First-principles data

trigonal Li2PbF6 [P-31m, #162] was studied in DFT-HSE06, where its computed lowest direct bandgap equals 5.644 eV, its polycrystalline shear modulus in the Voigt-Reuss-Hill approximation equals 34.08 GPa, its E_Hill equals 85.44 GPa, its C11 equals 94.75 GPa, its C12 equals 30.37 GPa and its C13 equals 41.49 GPa.
Within DFT-HSE06, Au2HgSiS3Te [Cm] is found to have a computed lowest direct bandgap of 1.168 eV.
Within DD-RSH-CAM, tetragonal Na2TlNbO4 [I-42m, #121] is found to have a computed lowest direct bandgap of 5.995 eV.
Measurements on NaSbSe2 (Fm-3m) find a band gap of 1.3 eV (298 K, approximate). Within WC, NaSbSe2 [R3m] is found to have a computed lowest direct bandgap of 0.882 eV.
Within PBE0, ScIn2N3 [P-3m1] (-1% biaxial strain in the (0001) plane) is found to have a computed lowest direct bandgap of 2.951 eV.
Within GW (G0W0 from r2SCAN), orthorhombic CdBe3SeTe3 [Amm2, #38] is found to have a computed lowest direct bandgap of 2.991 eV.
tetragonal In3PSb2 [I-4m2, #119] was studied in DFT-HSE06, where its computed lowest direct bandgap equals 0.313 eV.
Measurements on unstrained ZnO (wurtzite, P63mc) find a band gap of 3.4 eV (300 K). rock-salt ZnO [Fm-3m, #225] (under uniaxial strain of +1.5% in the [001] direction) was studied in GW (G0W0 from HSE06), where its computed lowest direct bandgap equals 4.268 eV.
monoclinic BaSiP2O8 [C2/m, #12] (external pressure of 1.5 GPa) was studied in optB86b-vdW, where its computed lowest direct bandgap equals 5.687 eV.
monoclinic HgZn3S4 [Cm, #8] was studied in MVS, where its computed lowest direct bandgap equals 2.343 eV.
trigonal Cd3PbS3Te [P3m1, #156] was studied in DFT-HSE06, where its computed lowest direct bandgap equals 1.265 eV.
Within HISS+SOC, rhombohedral Ge3Si5 [R3m, #160] (using the Sn3Si5 cell parameters) is found to have a computed lowest direct bandgap of 1.056 eV.
Within DD-r2SCANH, AlBN2 [P-4m2] is found to have a computed lowest direct bandgap of 5.251 eV.
Within CAM-B3LYP, orthorhombic Sr4SeTe3 [Cmmm, #65] is found to have a computed lowest direct bandgap of 5.243 eV, a polycrystalline shear modulus in the Voigt-Reuss-Hill approximation of 24.13 GPa, an E_Hill of 59.32 GPa, a polycrystalline Poisson's ratio ν (Hill average) of 0.229, a polycrystalline longitudinal sound velocity of 3.851 km s⁻¹ and a vt (polycrystal) of 2.283 km s⁻¹.
monoclinic Cd4Hg2S3TeSe2 [Cm, #8] (-3.6% equibiaxial strain in (001)) was studied in HISS, where its computed lowest direct bandgap equals 0.879 eV, its E(ε) − E(0) equals 21.75 meV/atom and its mean in-plane stress (negative in compression) equals -3.548 GPa.
Within DFT-HSE06, BAl6Sb6As [R3m] is found to have a computed lowest direct bandgap of 0.271 eV.
Within LDA+SOC, PoCl [C2/m] (+0.75% biaxial strain in the (001) plane) is found to have a computed lowest direct bandgap of 0.491 eV.
NaLi2AuI4 [I-42m] (on the lattice of NaLi2AgI4) was studied in DFT-HSE06, where its computed lowest direct bandgap equals 3.456 eV.
Within DFT-HSE06, rhombohedral Pb3SnS4 [R-3m, #166] (external pressure of 4 GPa) is found to have a computed lowest direct bandgap of 0.233 eV.
AlIn3N4 [P-43m] (on the lattice of ScIn3N4) was studied in DFT-HSE06, where its computed lowest direct bandgap equals 1.170 eV.
Ga2AlSbTe3 [Cm] (on the lattice of Ga2AlAsTe3) was studied in PBEsol0, where its computed lowest direct bandgap equals 1.531 eV.
rhombohedral YWN3 [R3c, #161] (-3% axial strain along [11-20] at fixed cross-section) was studied in DFT-HSE06, where its computed lowest direct bandgap equals 2.527 eV.
hexagonal LuSH [P63/mmc, #194] was studied in DFT-r2SCAN, where its computed lowest direct bandgap equals 2.399 eV.
monoclinic LuAlTa2O8 [P2/m, #10] was studied in DFT-HSE06, where its computed lowest direct bandgap equals 3.909 eV.